Calculated properties

We ran transition-state theory on optB88-vdW//r2SCAN+rVV10 on H2 adsorbed on a full inhibitor layer of (dimethylamino)dimethyl(octyl)silane (bound by SiMe2(nOct)(NMe2) + H* → SiC10H23* + C2H7N; 0.7 per nm²) on methyl-terminated amorphous SiO2 with residual OH (2.8 Si-CH3 and 1.4 OH per nm²), a model of SiOCH (1.45 nm² cell, gas at 10 Pa) (remark: r2SCAN+rVV10 missed its lab check on layers' densities and losses; one patch of a glass that a learned potential made; the slab may have a lower form) and found that its log10 of the equilibrium fractional coverage by the intact molecule, ignoring reactions (250 °C) is -7.4. When MoO2Cl2 adsorbed on a full inhibitor layer of (dimethylamino)trimethylsilane (bound by SiMe3(NMe2) + H* → SiC3H9* + C2H7N; 3.1 per nm²) on hydroxylated m-HfO2(-111) (2.3 terminal OH/nm², 2.3 bridging OH/nm²) (1.31 nm² cell, gas at 10 Pa) is calculated with transition-state theory on HSE06-D3(BJ)//r2SCAN+rVV10 (remark: not checked against measurements; with estimated vibrations), the log10 of the equilibrium fractional coverage by the intact molecule, ignoring reactions (400 °C) is -9.5.